Compound	Symmetry	Theory	Result
PaRuIn	C2/m	DFT-r2SCAN	unscreened free-carrier plasma energy ħω_p 2.64 eV; unscreened plasma energy (minimum over polarisation directions) 1.85 eV; first (lowest) plasmon energy 13.13 eV; opaque-surface solar absorptance α_sol 47 %; visible light transmittance of a 10 nm film 23 %; width of the hyperbolic region 0.00 eV
Ca₃Ag₄Au₄	Immm	DFT-r2SCAN	unscreened free-carrier plasma energy ħω_p 4.22 eV; unscreened plasma energy (minimum over polarisation directions) 3.83 eV; first (lowest) plasmon energy 7.90 eV; plasmonic figure of merit −ε′/ε″ at 633 nm 0.94; opaque-surface solar absorptance α_sol 32 %; visible light transmittance of a 10 nm film 36 %
CaY4Cu5	P4/mmm	DFT-r2SCAN	unscreened free-carrier plasma energy ħω_p 4.53 eV; unscreened plasma energy (minimum over polarisation directions) 3.53 eV; first (lowest) plasmon energy 10.25 eV; plasmonic figure of merit −ε′/ε″ at 633 nm 0.69; opaque-surface solar absorptance α_sol 37 %; visible light transmittance of a 10 nm film 53 %
Ni₉RuAl₂	P4/mmm	DFT-r2SCAN	unscreened free-carrier plasma energy ħω_p 4.36 eV; unscreened plasma energy (minimum over polarisation directions) 4.07 eV; first (lowest) plasmon energy 15.38 eV; plasmonic figure of merit −ε′/ε″ at 633 nm 0.49; opaque-surface solar absorptance α_sol 33 %; visible light transmittance of a 10 nm film 17 %
Sr₂Ag₄Zn₃Sn	P4̄m2	DFT-r2SCAN	unscreened free-carrier plasma energy ħω_p 4.67 eV; unscreened plasma energy (minimum over polarisation directions) 3.67 eV; first (lowest) plasmon energy 9.72 eV; plasmonic figure of merit −ε′/ε″ at 633 nm 1.4; opaque-surface solar absorptance α_sol 25 %; visible light transmittance of a 10 nm film 32 %
TiV₄Mo₅	P4/mmm	DFT-r2SCAN	unscreened free-carrier plasma energy ħω_p 6.81 eV; unscreened plasma energy (minimum over polarisation directions) 5.90 eV; first (lowest) plasmon energy 11.21 eV; plasmonic figure of merit −ε′/ε″ at 633 nm 0.04; opaque-surface solar absorptance α_sol 33 %; visible light transmittance of a 10 nm film 15 %
La2InF2	I4/mmm	DFT-r2SCAN	unscreened free-carrier plasma energy ħω_p 2.82 eV; unscreened plasma energy (minimum over polarisation directions) 1.14 eV; first (lowest) plasmon energy 7.42 eV; opaque-surface solar absorptance α_sol 61 %; visible light transmittance of a 10 nm film 42 %; width of the hyperbolic region 0.33 eV
LaYIr₂B₂N₂	P4mm	DFT-r2SCAN	unscreened free-carrier plasma energy ħω_p 2.96 eV; unscreened plasma energy (minimum over polarisation directions) 2.85 eV; first (lowest) plasmon energy 17.08 eV; opaque-surface solar absorptance α_sol 57 %; visible light transmittance of a 10 nm film 45 %; width of the hyperbolic region 0.00 eV
Ba₄SrB₃N₆	Im3̄m	DFT-r2SCAN	unscreened free-carrier plasma energy ħω_p 1.78 eV; first (lowest) plasmon energy 1.25 eV; above-plasmon transparency window width 0.57 eV; opaque-surface solar absorptance α_sol 77 %; visible light transmittance of a 10 nm film 90 %; average imaginary part of the interband relative permittivity (800–2500 nm) 4.4
bismuth	Pmmn	r2SCAN+rVV10	unscreened free-carrier plasma energy ħω_p 4.72 eV; unscreened plasma energy (minimum over polarisation directions) 1.78 eV; first (lowest) plasmon energy 13.57 eV; plasmonic figure of merit −ε′/ε″ at 633 nm 1.2; opaque-surface solar absorptance α_sol 17 %; visible light transmittance of a 10 nm film 14 %
NiAuSn	F4̄3m	DFT-r2SCAN	unscreened free-carrier plasma energy ħω_p 7.66 eV; first (lowest) plasmon energy 10.49 eV; plasmonic figure of merit −ε′/ε″ at 633 nm 0.47; opaque-surface solar absorptance α_sol 29 %; visible light transmittance of a 10 nm film 27 %; average imaginary part of the interband relative permittivity (800–2500 nm) 17
Zr2MnRh	Fm-3m	DFT-r2SCAN	unscreened free-carrier plasma energy ħω_p 5.34 eV; first (lowest) plasmon energy 12.61 eV; plasmonic figure of merit −ε′/ε″ at 633 nm 0.52; opaque-surface solar absorptance α_sol 38 %; visible light transmittance of a 10 nm film 31 %; average imaginary part of the interband relative permittivity (800–2500 nm) 34
Fe₄RhPt	F4̄3m	DFT-r2SCAN	unscreened free-carrier plasma energy ħω_p 4.87 eV; first (lowest) plasmon energy 20.21 eV; opaque-surface solar absorptance α_sol 40 %; visible light transmittance of a 10 nm film 17 %; average imaginary part of the interband relative permittivity (800–2500 nm) 31
TaPtGe	Pnma	DFT-r2SCAN	unscreened free-carrier plasma energy ħω_p 2.96 eV; unscreened plasma energy (minimum over polarisation directions) 2.59 eV; first (lowest) plasmon energy 21.55 eV; opaque-surface solar absorptance α_sol 49 %; visible light transmittance of a 10 nm film 25 %; width of the hyperbolic region 0.00 eV
Ca₂PtZn	Amm2	DFT-r2SCAN	unscreened free-carrier plasma energy ħω_p 4.30 eV; unscreened plasma energy (minimum over polarisation directions) 3.46 eV; first (lowest) plasmon energy 7.05 eV; plasmonic figure of merit −ε′/ε″ at 633 nm 0.26; opaque-surface solar absorptance α_sol 41 %; visible light transmittance of a 10 nm film 38 %
ScTiCu₄Zn₂	P4/mmm	DFT-r2SCAN	unscreened free-carrier plasma energy ħω_p 4.31 eV; unscreened plasma energy (minimum over polarisation directions) 4.15 eV; first (lowest) plasmon energy 13.76 eV; plasmonic figure of merit −ε′/ε″ at 633 nm 0.20; opaque-surface solar absorptance α_sol 43 %; visible light transmittance of a 10 nm film 39 %
TiNbMo	Fmm2	DFT-r2SCAN	unscreened free-carrier plasma energy ħω_p 5.64 eV; unscreened plasma energy (minimum over polarisation directions) 5.07 eV; first (lowest) plasmon energy 10.55 eV; plasmonic figure of merit −ε′/ε″ at 633 nm 0.20; opaque-surface solar absorptance α_sol 32 %; visible light transmittance of a 10 nm film 18 %
Ba₄Zn₃	I4/mmm	r2SCAN+rVV10	unscreened free-carrier plasma energy ħω_p 2.72 eV; unscreened plasma energy (minimum over polarisation directions) 1.94 eV; first (lowest) plasmon energy 7.35 eV; plasmonic figure of merit −ε′/ε″ at 633 nm 0.39; opaque-surface solar absorptance α_sol 41 %; visible light transmittance of a 10 nm film 37 %
Pt3CuSi5	C2/c	DFT-r2SCAN	unscreened free-carrier plasma energy ħω_p 4.68 eV; unscreened plasma energy (minimum over polarisation directions) 4.43 eV; first (lowest) plasmon energy 20.18 eV; plasmonic figure of merit −ε′/ε″ at 633 nm 0.32; opaque-surface solar absorptance α_sol 39 %; visible light transmittance of a 10 nm film 42 %
LaAgGa₂	Cmcm	DFT-r2SCAN	unscreened free-carrier plasma energy ħω_p 3.29 eV; unscreened plasma energy (minimum over polarisation directions) 2.72 eV; first (lowest) plasmon energy 12.45 eV; opaque-surface solar absorptance α_sol 42 %; visible light transmittance of a 10 nm film 19 %; width of the hyperbolic region 0.00 eV
AgAu₄Zn₈	Pmm2	DFT-r2SCAN	unscreened free-carrier plasma energy ħω_p 6.46 eV; unscreened plasma energy (minimum over polarisation directions) 4.84 eV; first (lowest) plasmon energy 11.43 eV; plasmonic figure of merit −ε′/ε″ at 633 nm 0.85; opaque-surface solar absorptance α_sol 24 %; visible light transmittance of a 10 nm film 21 %
Ca₄Cu	C2/m	DFT-r2SCAN	unscreened free-carrier plasma energy ħω_p 3.15 eV; unscreened plasma energy (minimum over polarisation directions) 2.98 eV; first (lowest) plasmon energy 8.90 eV; plasmonic figure of merit −ε′/ε″ at 633 nm 2.2; opaque-surface solar absorptance α_sol 25 %; visible light transmittance of a 10 nm film 64 %
LaZnGa₆	P4/mmm	DFT-r2SCAN	unscreened free-carrier plasma energy ħω_p 6.07 eV; unscreened plasma energy (minimum over polarisation directions) 3.19 eV; first (lowest) plasmon energy 13.90 eV; plasmonic figure of merit −ε′/ε″ at 633 nm 0.10; opaque-surface solar absorptance α_sol 32 %; visible light transmittance of a 10 nm film 18 %
Sc₂ZnAl₅	Pbam	DFT-r2SCAN	unscreened free-carrier plasma energy ħω_p 5.05 eV; unscreened plasma energy (minimum over polarisation directions) 4.97 eV; first (lowest) plasmon energy 15.26 eV; opaque-surface solar absorptance α_sol 41 %; visible light transmittance of a 10 nm film 13 %; width of the hyperbolic region 0.00 eV